Computed values

Crystal & Symmetry & System & Theory & Result & measured \\
\hline
tetragonal Al$_2$GaBN$_4$ & I-42m, no. 121 & (100)-plane biaxial strain: -0.8% & GGA-PBEsol & hole effective mass (harmonic mean over directions) 0.593 m₀; polycrystalline shear modulus in the Voigt-Reuss-Hill approximation 147.2 GPa; isotropic Young's modulus in the Voigt–Reuss–Hill (VRH) scheme 366.2 GPa; E(ε) − E(0) 1.499 meV atom⁻¹; direction-averaged in-plane stress σ$_{ip}$ (positive for tension) -2.987 GPa & - \\
tetragonal AlBAs$_2$ & P-4m2, no. 115 & (001)-plane biaxial strain: +2% & PBEsol+SOC & hole effective mass (harmonic mean over directions) 0.207 m₀ & - \\
zinc-blende BP & F-43m, no. 216 & +1.5% equibiaxial strain in (110), other strain components zero & GFN1-xTB (tight binding) & hole effective mass (harmonic mean over directions) 0.234 m₀; E(ε) − E(0) 6.910 meV atom⁻¹; direction-averaged in-plane stress σ$_{ip}$ (positive for tension) 5.948 GPa & - \\
cubic C & Fd-3m, no. 227 & uniaxial strain ∥ [001]: +1.6%, transverse dimensions constant & GLLB-SC & hole effective mass (harmonic mean over directions) 0.336 m₀ & unstrained C (diamond, Fd-3m): hole mass = 0.75 m_e (300 K, density-of-states) \\